| Crystal | Space group | Case | Theory | Remark | Energy barrier [eV] |
|---|---|---|---|---|---|
| tantalum (Ta) | No. 229 | exchange of a solute Pd atom with a neighboring Ta vacancy, 2.86 Å hop along (0.5, 0.5, 0.5) in fractional coordinates | r²SCAN | not checked against measurements | 1.14 |